α-cristobalite SiO2(101) with 4.9 single silanols per nm², reaction O-WF5* + H → O-WF4* + HF (ligand's removal by a hydrogen atom; following O-H* + WF6 → O-WF5* + HF; the grafted W is bonded to one O of the surface), 1.63 nm² cell by r2SCAN+rVV10 -> zero-point correction to the activation barrier (from the adsorbed state) 0.01 eV, zero-point correction to the transition-state energy (relative to the separated reactants) 0.03 eV, zero-point correction to the reaction energy (from the separated reactants to the separated products) 0.16 eV
clean Si(001)-(2×1) capped with a single atomic layer of Ge, reaction SiHCl3(g) → SiHCl2* + Cl* (dissociative adsorption; the two halves go to the two atoms of one dimer) at whichever two nearby dimer atoms give the lowest path (bare Ge and bare Ge), 2.36 nm² surface cell by r2SCAN+rVV10 -> zero-point correction to the activation barrier (from the adsorbed state) -0.02 eV, zero-point correction to the transition-state energy (relative to the separated reactants) -0.01 eV, zero-point correction to the adsorption energy before reaction 0.01 eV, zero-point correction to the reaction energy (from the separated reactants to the product) 0.01 eV